First-principles data

When Mg on Ti's site next to Mg on Ti's site in rutile TiO2 (P42/mnm) (charge -1, spin 1/2, about C1 symmetry, nucleus: Mg with 6 O at 1.98 to 2.25 Å, part of the defect, 2.96 Å from the atom with the most spin) is calculated with DD-PBE0 on HSE06 geometries (remark: this charge is never the stable one; the isotropic part lacks core polarization), the isotropic hyperfine constant a(²⁵Mg) is -0.70 MHz and the axial component b of the ²⁵Mg hyperfine tensor (A_∥ = A_iso + 2b) is -0.52 MHz.